Calculated properties

Formula; Case; Theory; Remark; Thermochemical threshold energy at 0 K [eV]
GeHCl⁻ + Cl dissociation channel of electron attachment to an isolated GeHCl2 molecule; -; CCSD(T)//ωB97X-D3(BJ); not checked against measurements; 1.24
gas-phase dissociative ionization e⁻ + MeOCH2CH2OMe → CH3OCHCH2OCH3 + H⁺ + 2 e⁻; parent molecule: 1,2-dimethoxyethane; B2GP-PLYP-D3(BJ)//ωB97X-D3(BJ); this method's mean absolute error is over its lab check's limit; 17.49
gas-phase dissociative electron attachment e⁻ + Rh(iPr-amd)(CO)2 → Rh(CO)2 + iPr-amd⁻; iPr-amd: N,N'-diisopropylacetamidinato; r²SCAN-D4//ωB97X-D3(BJ); not checked against measurements; 2.18
gas-phase ion-pair formation e⁻ + SnPhCl3 → SnCl3⁻ + Ph⁺ + e⁻; -; PBE0-D3(BJ)//ωB97X-D3(BJ); not checked against measurements; 7.41
gas-phase dissociative ionization e⁻ + ZrCpCl → ZrCl + Cp⁺ + 2 e⁻; -; ωB97M-V//ωB97X-D3(BJ); "not checked against measurements; a ground state's spin is unsure"; 13.30
gas-phase electron-impact dissociative ionization Sr(allyl) + e⁻ → allyl⁺ + Sr + 2e⁻; -; PBE0-D3(BJ)//ωB97X-D3(BJ); not checked against measurements; 9.82
the gas-phase dissociative electron attachment e⁻ + IrOCl4 → IrOCl3 + Cl⁻; -; CCSD(T)//ωB97X-D3(BJ); "not checked against measurements; some of this molecule's thresholds have a large triples correction"; -2.20
the gas-phase dissociative ionization e⁻ + TeCl(OiPr) → TeCl + OiPr⁺ (rearranged) + 2 e⁻; -; r²SCAN-D4//ωB97X-D3(BJ); not checked against measurements; 7.85
dissociative electron ionisation of isolated Te(CF3) (products: Te, CF3⁺, 2 e⁻); -; B2GP-PLYP-D3(BJ)//ωB97X-D3(BJ); not checked against measurements; 11.14
the gas-phase dissociative ionization e⁻ + NiOCl → NiCl⁺ + O + 2 e⁻; -; r²SCAN-D4//ωB97X-D3(BJ); not checked against measurements; 13.08
gas-phase dissociative ionization e⁻ + ZnH(OEt) → ZnH⁺ + OEt + 2 e⁻; -; PBE0-D3(BJ)//ωB97X-D3(BJ); "not checked against measurements; a structure keeps a stray imaginary mode"; 11.40
SF4⁻ + O dissociation channel of electron attachment to an isolated SOF4 molecule; -; ωB97M-V//ωB97X-D3(BJ); not checked against measurements; 2.10
gas-phase dissociative ionization e⁻ + SiH(NHtBu) → SiH⁺ + NHtBu + 2 e⁻; -; ωB97M-V//ωB97X-D3(BJ); not checked against measurements; 12.10
electron-induced heterolytic cleavage NiCl(NH2) → Ni(NH2)⁺ + Cl⁻ in the gas phase; -; B2GP-PLYP-D3(BJ)//ωB97X-D3(BJ); not checked against measurements; 7.80
gas-phase ion-pair formation e⁻ + Ta(NtBu)Br2 → Ta(NtBu)Br⁺ + Br⁻ + e⁻; -; PBE0-D3(BJ)//ωB97X-D3(BJ); not checked against measurements; 8.17
gas-phase electron-impact dissociative ionization e + RuOBr3 → RuBr3⁺ + O + 2e; -; PBE0-D3(BJ)//ωB97X-D3(BJ); "not checked against measurements; a ground state's spin is unsure"; 13.15
gas-phase OH⁺ formation via e⁻ + H2SO4 → SO2(OH) + OH⁺ + 2e⁻; parent molecule: sulfuric acid; CCSD(T)//ωB97X-D3(BJ); not checked against measurements; 16.82
electron-impact fragmentation of InCl(NH2)2 gas into the positive ion InCl(NH2)⁺ and the negative ion NH2⁻; -; r²SCAN-D4//ωB97X-D3(BJ); not checked against measurements; 9.74
process MgF(g) + e⁻ → Mg(g) + F⁺(g) + 2e⁻; -; ωB97M-V//ωB97X-D3(BJ); not checked against measurements; 21.69
gas-phase dissociative ionization e⁻ + SiF(OMe) → SiF + OCH3⁺ (rearranged) + 2 e⁻; -; ωB97M-V//ωB97X-D3(BJ); not checked against measurements; 12.17
gas-phase dissociative ionization e⁻ + SnCl3(NEt2) → SnCl3⁺ + NEt2 + 2 e⁻; -; r²SCAN-D4//ωB97X-D3(BJ); not checked against measurements; 10.99
gas-phase dissociative ionization e⁻ + SiBr(OMe)3 → SiBr(OMe)2⁺ + OCH3 + 2 e⁻; -; ωB97M-V//ωB97X-D3(BJ); not checked against measurements; 11.73
the gas-phase dissociative electron attachment e⁻ + WFCl4 → WFCl3 + Cl⁻; -; PBE0-D3(BJ)//ωB97X-D3(BJ); not checked against measurements; -0.44
capture of a free electron by vapor-phase GaO(OH) with dissociation to GaO⁻ + OH; -; ωB97M-V//ωB97X-D3(BJ); not checked against measurements; 1.15